Q: What does PET-OMAD-S (machine-learned potential) give for neutral V_N in rock-salt hafnium mononitride in Fm-3m (32-atom cell, Hf-rich growth conditions)?
A: The defect formation energy is -0.62 eV.